Calculations on CuAu-I In0.5Al0.5As with HSE06+D3 yield a V/N of 24.5 Å^3/atom.

With isotropic Eliashberg theory in r2SCAN, we obtain for Ba3ZnIn (Cmcm) a Tc from the isotropic Eliashberg equations using r2SCAN with any SOC correction applied of 0.0 K.

Calculations on cubic Cu2InPa (#225) with phonons alone in r2SCAN, at 300 K yield an electron λ_mfp (300 K, r2SCAN) of 7.9 nm.

With HSE06, of the electrons alone, at long wavelengths, we obtain for CsNaTiO3 (Cmcm) a n_max − n_min of 0.178 and a RI of 1.796.

With isotropic Eliashberg theory in r2SCAN, we obtain for orthorhombic Ca2Si3Zn2 (#63) a Tc from the isotropic Eliashberg equations using r2SCAN with any SOC correction applied of 0.4 K.

Calculations on yavapaiite-type BaGeO8P2 (#12) with r2SCAN meta-GGA yield a me* of 0.65 m_e.

Calculations on orthorhombic IrMnNi2O8 (#65) with r2SCAN meta-GGA yield a formation energy from the elements of -1.16 eV/atom.

Calculations on ScPdIn (P-62m) with r2SCAN meta-GGA yield a V/N of 19.4 Å^3/atom.

Calculations on trigonal CdMgSSe (#156) with r2SCAN meta-GGA yield a ρ of 4.00 g cm⁻³, an E_hull (compound itself excluded from the hull) of 52 meV/atom and an atomization energy per atom of 3.23 eV/atom.

Calculations on the (010) surface of SrLaZnRuO6 (Pc) with r2SCAN meta-GGA yield an ionization potential (IP) of 5.21 eV.

With strained cells' levels (r2SCAN, without spin-orbit coupling), we obtain for trigonal MoO6Sc2 (#150) (temperature: 900, bands: hse06, carriers: electrons, doping: 19) an electron deformation potential of 0.8 eV.

With isotropic Eliashberg theory in r2SCAN, we obtain for orthorhombic BHo4S3 (#65) a superconducting critical temperature Tc from the isotropic Eliashberg equations of 0.0 K.

With r2SCAN meta-GGA, we obtain for tetragonal BeS5Zn4 (#82) a bulk elastic modulus of 82 GPa.

Calculations on a (11-22)-oriented surface of Fe2Mo Laves phase with r2SCAN meta-GGA yield a surface formation energy of 2.65 J/m2.

Calculations on zinc blende MgS with r2SCANh yield a formation energy from the elements of -1.68 eV/atom. Experimentally, MgS (Fm-3m) has a formation enthalpy of -84.39 kcal/mol, or -1.83 eV/atom (298 K).

Calculations on tetragonal Mg2O4Zr (#91) with r2SCAN meta-GGA yield a maximum directional lattice thermal conductivity at 300 K from the Boltzmann transport equation with r2SCAN of 11.51 W/m-K.

Calculations on monoclinic F7InSr2 (#14) with r2SCAN meta-GGA yield a ρ of 5.04 g cm⁻³, an E_hull (compound itself excluded from the hull) of -28 meV/atom and an atomization energy per atom of 4.92 eV/atom.

With r2SCAN meta-GGA, we obtain for monoclinic Ir2La5O12 (#12) a largest site-resolved magnetic moment of 0.60 Bohr magnetons, a Js of 0.00 T and a magnetic energy difference ΔE = E_other − EFM (lowest-energy other order) of -31 meV per magnetic atom.

Calculations on CaFeSi2O6 (C2/c) with r2SCAN+U yield a largest site-resolved magnetic moment of 3.48 Bohr magnetons, a Js of 0.00 T and a magnetic energy difference ΔE = E_other − EFM (lowest-energy other order) of -1.7 meV per magnetic atom.

With r2SCAN+rVV10, we obtain for the (11-1) surface of Ba8Bi4O3 (C2) (remark: may be polar) a surface formation energy of 0.50 J/m2.

With r2SCAN with the gap of HSE06, with independent particles, we obtain for tetragonal Ba2O10RbTa3 (#123) a maximum principal long-wavelength index of refraction of 2.01 and a Wemple–DiDomenico oscillator energy of 9.5 eV.

Calculations on a (0 0 1)-oriented surface of tetragonal GaHf2 (#140) with r2SCAN meta-GGA yield a surface formation energy of 2.07 J/m2.

With HSE06 hybrid DFT, we obtain for tetragonal Ag2AlInSe4 (#82) a formation energy from the elements of -0.66 eV/atom.

Calculations on rhombohedral Ca2GePd3 (#166) with r2SCAN meta-GGA yield a root mean square Fermi velocity of 6.88 10⁵ m/s, a plasma frequency for light polarized along a of 3.44 eV, a ħω_p,b of 3.44 eV and a c-axis plasma energy ħω_p of 5.33 eV.

Calculations on wadeite-type HfK2O9Si3 with HSE06 hybrid DFT yield a magnetization M of 0.00 μ_B/atom.

Calculations on monoclinic In2O5Si (#15) with PBE0 yield a formation energy from the elements of -2.13 eV/atom.

Calculations on monoclinic O6Pb2SbY (#15) with HSE06 hybrid DFT yield a calculated Eg of 3.95 eV.

With r2SCAN meta-GGA, we obtain for tetragonal CdH2Ho2 (#139) a shear modulus G of 45 GPa and a Young's modulus of elasticity of 113 GPa.

Calculations on orthorhombic CuIn3P2S2 (#42) with r2SCAN meta-GGA yield a shear modulus G of 31 GPa and a Young's modulus of elasticity of 80 GPa.

Calculations on tetragonal Ba3Hf2O7 (#139) with HSE06, on the structure from r2SCANh, of the electrons alone, at long wavelengths yield a refractive index from the HSE06 hybrid functional of 1.990 and a Δn (HSE06) of 0.009.

Calculations on trigonal BiCo2O6 (#162) with r2SCAN, from the optical spectrum yield a plasma frequency of the conduction electrons of 2.13 eV.

Calculations on a (0 0 1)-oriented surface of orthorhombic Co6FeMn (#38) with r2SCAN meta-GGA yield a surface formation energy of 2.41 J/m2.